Calculated properties

| compound | symmetry | method | hole mass (harmonic mean over directions) [m_e] |
|---|---|---|---|
| hexagonal ILiS3 | P63 | PBEsol+D3 | 0.780 |